dielectric-dependent range-separated hybrid r2SCAN run on an adatom of N on free-standing monolayer phosphorene finished: stable charge state at midgap Fermi level = 0.00 e, upper limit of the stable charge-state range = 1 e, smallest stable q (signed) = -1 e
r2SCAN+rVV10 run on amorphous WO3 with 4.1 OH per nm² (a model of tungsten's native oxide), reaction O-H* + SiMe2(NMe2)2 → O-SiMe2(NMe2)* + HNMe2 (with further changes of bonds; SiMe2(NMe2)2 = bis(dimethylamino)dimethylsilane), 1.46 nm² cell (remark: not checked against measurements; one patch of a glass that a learned potential made; other bonds change too) finished: reaction energy from the separated reactants to the adsorbed products = -2.17 eV, ΔE_r for non-interacting reactants going to non-interacting products = -1.66 eV, ΔE_des (gaseous product) = 0.50 eV
LAK + Landauer transport run on H at the Σ9 (114)[1-10] symmetric tilt boundary in body-centred cubic Mo, interstitial, 2.37 solute atoms per nm² (remark: the same calculation in r2SCAN missed its lab check on pure metals' clean boundaries; may not be converged) finished: solute-induced increase in specific grain boundary resistance = -0.033 fΩ m², Sharvin-corrected specific resistance = 0.924 fΩ m², average probability of electron reflection = 52.2 %, Landauer conductance divided by cross-sectional area = 0.5656 ×10¹⁵ S/m²
r2SCAN + spin-orbit coupling + Boltzmann transport with a constant mean free path run on ZrCuSn (Pnma), r2SCAN structure, axes b < a < c (remark: the same calculation in r2SCAN missed its lab check; so anisotropic that a polycrystal's value can lie far from the mean) finished: apparent carrier density 1/(e·abs(⟨R_H⟩)) at 295 K = 1.13 ×10²² cm⁻³, Hall mobility at 295 K normalized to a 1 nm mean free path = 2.55 cm2/V·s
transition-state theory on optB88-vdW//r2SCAN+rVV10 run on SiOCH model surface of methylated a-SiO2 (2.8 Si-CH3/nm², 1.4 OH/nm²), reaction O-H* + SiMe3(OMe) → O-SiMe3* + MeOH (SiMe3(OMe) = methoxytrimethylsilane), 1.45 nm² cell, gas at 10 Pa (remark: not checked against measurements; one patch of a glass that a learned potential made; the slab may have a lower form) finished: Arrhenius desorption energy E_des of the gaseous product, T = 250 °C = 0.42 eV, log10 of the rate coefficient for desorption of the gaseous product in s⁻¹ at 250 °C = 11.9
DFT-r2SCAN run on HfO2 (Pca21), Ag on Hf's site (remark: this charge state isn't settled) finished: QTAIM charge of the Ag atom with the defect in the -1 charge state = 1.24 e
DFT-PBEsol run on TiO2 in the rutile structure with Sc on 1 of the Ti sites and H on 1 of the interstitial sites in 16 formula units, lowest arrangement found, stress-free, space group P1, the ideal rutile cell's axes a ≤ b, single domain at 0 K and fixed strain (remark: the same calculation in r2SCAN+rVV10 missed its lab check; the rutile cell can't hold a distortion that may lower it; functionals disagree on how polar it is; seems to include a switch that may be irreversible; the cell is polar, so this may be a frozen ferroelectric's response; undoped rutile TiO2 comes out much too soft) finished: c-axis relative permittivity between −1 and +1 MV/cm = 310, field-induced polarisation along c at 1 MV/cm, stiffer sense = 17.49 μC cm⁻², energy storage density at 1 MV/cm in the stiffer direction along the c axis = 7.58 J/cm³, induced polarization P_ind at E = 1 MV/cm (along c, softer polarity) = 37.27 μC cm⁻², U_stored (E = 1 MV/cm, E ∥ c, softer polarity) = 13.71 J/cm³
DFT-HSE06 run on an O vacancy near the interface of SiO2 on the polar faces of 4H-SiC, 0.7 Å into the amorphous SiO2 from interface 2, the C face, (000-1), of 4H-SiC against SiO2, at a site bonded to 1 C + 1 Si (remark: one site in one model; one charge is only metastable; the defect moves or rebonds away from this site; this method missed its lab check; includes rebonding) finished: vertical transition level for charge -2 to -1 above the VBM of 4H-SiC = 2.07 eV, Franck-Condon shift in the final state of the -2 → -1 charge transition = 1.19 eV, ΔQ (-1/-2) = 3.5 amu^½ Å
PBE0-D3(BJ)//ωB97X-D3(BJ) run on gaseous VMe3, name: trimethylvanadium (remark: not checked against measurements) finished: VIE = 7.90 eV, IP_ad (cation rearranges during geometry optimization) = 6.48 eV, E(neutral) − E(anion) with both at the neutral equilibrium geometry = 0.78 eV, EA (adiabatic) = 1.04 eV, E(neutral) − E(anion) at the anion's equilibrium geometry = 1.25 eV
harmonic transition-state theory on optB88-vdW//rev-vdW-DF2 run on reaction NH* → H* + N* on Sc/Si-terminated ScSi(010) (axes c < a < b) (remark: the same calculation in rev-vdW-DF2 missed its lab check on barriers) finished: log10(k_rev/s⁻¹) at 300 °C, per site at unit coverages = 2.0
DFT-r2SCAN run on cobalt disilicide (CoSi2) (Fm-3m), fluorite-type structure, in hydrostatic tension finished: lowest vibrational frequency of a small supercell at 12% average linear strain (rigid translations removed, imaginary shown as negative) = 1.19 THz
optB88-vdW//r2SCAN+rVV10 run on amorphous RuO2 film on Ru(0001) bearing 3.8 OH/nm² (model of the native oxide on Ru), reaction O-H* + SiMe3(NMe2) → O-SiMe3* + HNMe2 (SiMe3(NMe2) = (dimethylamino)trimethylsilane), 1.57 nm² cell (remark: not checked against measurements; its electronic state is in doubt; one patch of a glass that a learned potential made; other bonds change too) finished: reaction energy from the separated reactants to the adsorbed products = -2.38 eV, ΔE_r for non-interacting reactants going to non-interacting products = -0.87 eV, ΔE_des (gaseous product) = 1.51 eV
PBE0-D3(BJ)//ωB97X-D3(BJ) run on gas-phase dissociative ionization e⁻ + TiCl3(NHtBu) → TiCl2(NHtBu) + Cl⁺ + 2 e⁻ (remark: not checked against measurements) finished: thermochemical threshold at 0 K = 17.03 eV
DFT-r2SCAN run on rutile tin dioxide, Mn substitutional on Sn, in its lowest form at each charge (remark: the supercell may bias an open shell's anisotropy; not checked against measurements) finished: minimum principal component of the elastic dipole tensor, charge state +1, Fermi level at the valence band maximum (positive for expansion) = -13.5 eV, intermediate principal value of the force dipole tensor (elastic dipole, positive for dilation of the crystal) in the +1 charge state, E_F at the valence band top = -11.0 eV, maximum eigenvalue of the elastic dipole tensor P_ij for q = +1 and E_F = E_VBM (positive = expansive) = -9.2 eV
r2SCAN+rVV10 run on hydroxylated bixbyite In2O3(111), OH_br density = 3.4 nm⁻² (br = bridging), reaction O-H* + O-ZnEt* → (O)2Zn* + C2H6 (later ligand exchange; following O-H* + ZnEt2 → O-ZnEt* + C2H6; the grafted Zn is bonded to one O and one OH of the surface), 1.78 nm² cell (remark: may be largely strain) finished: ΔZPE of reaction (to separated products) = -0.01 eV
r2SCAN+rVV10 run on slab of Pca2_1 ZrO2(001) in contact on both sides with the Si face of short-circuited CoSi2(001) electrodes, 8 cation planes thick, fluorite-type CoSi2 strained to fit the film, abrupt single-domain model, polarization counted from cubic fluorite, at the interface that the polarization points away from (remark: not checked against measurements) finished: distance between the film's outermost cation plane and the first electrode plane = 2.86 Å, Δz_buckling (first electrode layer) = 0.09 Å, areal Bader charge density of the nearer half of the electrode = 4.20 e/nm², Bader atomic charge averaged over the film's outermost O atoms = -1.51 e, signed distance from the film's outermost cation plane to its outermost oxygen atom (outward positive) = 1.23 Å
DFT-r2SCAN run on titanium aluminide (TiAl) (P4/mmm), free-standing 0.92 nm thick (111) film, indices of the four-atom cell, 4 atomic layers, 300 K, current along [1-10] (remark: not checked against measurements; magnetic here, unlike the bulk, perhaps spuriously; functionals differ widely on its moments) finished: ballistic conductance per unit width at E − E_F = -0.2 eV = 6.15 G₀/nm, ballistic conductance per unit width at E − E_F = -0.1 eV = 6.11 G₀/nm, ballistic conductance per unit width at E − E_F = +0.1 eV = 4.97 G₀/nm, ballistic conductance per unit width at E − E_F = +0.2 eV = 5.48 G₀/nm
r2SCAN+rVV10 run on fully passivated Si(100)-2×1 with one NH2 on each dimer atom along one side of the row and one H on each along the other, band of the antisymmetric C-H stretch of CH3 bonded to Si (6 modes per cell) at the reacting site after the step N-H* + SiMe3(NMe2) → N-SiMe3* + HNMe2, 1.2 nm² cell (remark: the product may have lower forms) finished: average length of the stretching bonds = 1.094 Å, interatomic force constant along the bond axis, from the Cartesian Hessian = 30.0 eV/Å²
r2SCAN+rVV10 run on Nb(110) whose terrace holds 3.3 F atoms per nm², etch step *NbOF + *F → NbOF2(g) (the Nb is an adatom, and takes F from the terrace), 1.23 nm² cell (remark: not checked against measurements; the open-shell product is less sure) finished: reaction energy including product desorption = 5.00 eV
DFT-r2SCAN run on monoclinic (P21/c) Hf0.5Zr0.5O2 with Ce on 6.25% of the cation sites, clamped to the polar phase's (001) plane at -1% biaxial strain, in its own lowest orientation, one quasi-random Hf15Zr15Ce2O64 cell (remark: not checked against measurements) finished: minimum pseudocubic lattice parameter = 5.028 Å, middle pseudocubic lattice parameter = 5.233 Å, length of the longest pseudocubic cell edge = 5.363 Å
DFT-r2SCAN run on amorphous Ga-Zn-O with Ga:Zn = 2:1, Ga atom (neighbours O at 1.84, 1.86, 1.96 and 1.99 Å; nearest metal Zn at 2.58 Å; 1.98 Å from the defect) at an O vacancy (charge +1; the missing O was bonded to 1 Ga and 2 Zn; nearest metals Zn at 1.5 Å, Ga at 2.0 Å, Zn at 2.8 Å, Ga at 3.0 Å and Zn at 3.1 Å) (remark: not checked against measurements; a learned potential made the glass; this method's Ga and In couplings were 30 to 70% too small in two measured radicals; the isotropic part lacks core polarization; this form is never the stable one in HSE06) finished: ⁶⁹Ga Fermi-contact hyperfine constant = 645 MHz, gallium-69 principal hyperfine value of least magnitude = 597 MHz, intermediate-magnitude principal value of the ⁶⁹Ga hyperfine tensor = 598 MHz, ⁶⁹Ga hyperfine principal value (largest in magnitude) = 741 MHz
DFT-PBEsol run on wurtzite Al0.67Sc0.33N with 16.7% Y on the cation sublattice, (0001) film at -3% biaxial strain, one quasi-random Al24Sc16Y8N48 cell (remark: not checked against measurements) finished: stiffened longitudinal acoustic velocity along c = 7.76 km/s
DFT-r2SCAN run on amorphous 4:2:3 indium-gallium-zinc oxide, O atom (bonded to 2 In and 1 Zn; 3.43 Å from the defect) at interstitial H (charge -1; as a hydroxyl; nearest metals In at 2.6 Å, In at 2.8 Å, Zn at 2.8 Å, In at 2.9 Å and Zn at 3.0 Å) (remark: not checked against measurements; a learned potential made the glass; it may ionize in a larger cell; metals trap two of the electrons, and in HSE06 such forms are almost never as stable as charge +1; without the cell's charged background, about 0.2 eV higher per unit of positive charge; with the core hole its sign may differ) finished: initial-state ΔBE(O 1s) vs. the O mean in the defect-free film = -0.63 eV, O 1s binding energy shift without final-state effects, relative to the same atom in the absence of the defect = -0.08 eV
r2SCAN ΔSCF run on amorphous InGaZnO4 of low density (4.75 g/cm³), In atom (with a share of the trapped electrons; neighbours O at 2.11, 2.16, 2.37 and 2.44 Å; nearest metal Zn at 2.63 Å; 4.04 Å from the defect) at an O vacancy holding one H (charge -1; as H on metal; the missing O was bonded to 1 In and 3 Zn; nearest metals Zn at 1.7 Å, In at 2.0 Å, Zn at 2.3 Å, Zn at 3.1 Å and Zn at 3.2 Å) (remark: not checked against measurements; a learned potential made the glass; it may ionize in a larger cell; metals trap two of the electrons, and in HSE06 such forms are almost never as stable as charge +1; without the cell's charged background, about 0.2 eV higher per unit of positive charge) finished: In 3d XPS binding energy shift vs. the mean over In atoms in the defect-free film = -0.91 eV